First-principles data

monoclinic TlSr$_{2}$TaO$_{6}$ in P2$_{1}$/c, #14; an optimally tuned hybrid with spin-orbit coupling; theoretical VBM–CBM gap 4.2 eV
Cs4SnF6 in Cm; HSE06 hybrid DFT; theoretical VBM–CBM gap 4.3 eV